DFT results

zinc-blende GaAs (space group F-43m), As on Ga's site next to a vacancy of Ga, net spin 2 μB at charge +1 and 1 μB at charge 0
functional: HISS
remark: the same atoms are lower as another defect; the spin is unsure; this method missed its lab check
ε(+/0) − E$_{v}$: 0.25 eV
E$_{c}$ − ε(+/0): 1.47 eV

alpha-Al$_{2}$O$_{3}$ (space group R$\bar{3}$c), Co substituting for Al (CoAl), net spin 0 μB at charge 0 and 1 μB at charge -1, in a metastable form at charge -1
functional: HSE
remark: a lower electronic state was found
ε(0/-) − E$_{v}$: 3.92 eV
E$_{c}$ − ε(0/-): 4.20 eV

an adatom of N on free-standing monolayer GaSe
functional: r2SCAN+rVV10+SOC
remark: the same atoms are lower as another defect; such values missed their lab check
ε(+/0) − E$_{v}$: -0.16 eV
E$_{c}$ − ε(+/0): 2.73 eV
(+1/0) transition level referenced to vacuum: -6.22 eV
ε(0/-) − E$_{v}$: 1.67 eV
E$_{c}$ − ε(0/-): 0.90 eV
(0/-1) transition level referenced to vacuum: -4.39 eV

InAl$_{7}$N$_{8}$ (space group Cm), O at an interstitial site (O$_{i}$), an ordered alloy
functional: HSE
remark: a lower state may be missing; the host's gap may be too narrow; this method missed its lab check
ε(+/0) − E$_{v}$: 1.02 eV

vanadium on Mo's site beside O on Te's site in free-standing monolayer 2H-MoTe2
functional: HSE
remark: such values missed their lab check
ε(+/0) − E$_{v}$: -0.11 eV
E$_{c}$ − ε(+/0): 1.68 eV
(+1/0) transition level referenced to vacuum: -5.33 eV
ε(0/-) − E$_{v}$: 0.68 eV
E$_{c}$ − ε(0/-): 0.89 eV
(0/-1) transition level referenced to vacuum: -4.53 eV

α-quartz SiO2 (space group P3221), As on Si's site next to Zr on Si's site, net spin 1 μB at charge 0 and 0 μB at charge -1
functional: HISS
remark: one charge is never the lowest (negative U); this method missed its lab check
ε(0/-) − E$_{v}$: 4.33 eV
E$_{c}$ − ε(0/-): 4.64 eV

cubic Y$_{2}$O$_{3}$, O self-interstitial (O$_{i}$), net spin 0 μB at charge +2 and 1 μB at charge +1
functional: DD-r2SCAN
remark: the host itself traps this carrier about as well
ε(2+/+) − E$_{v}$: 0.99 eV
E$_{c}$ − ε(2+/+): 5.83 eV

luzonite Ga$_{3}$AlAs$_{4}$, B substituting for As (BAs), an ordered alloy
functional: DD-RSH-CAM
remark: may be too deep
ε(-/2-) − E$_{v}$: 0.54 eV
E$_{c}$ − ε(-/2-): 1.36 eV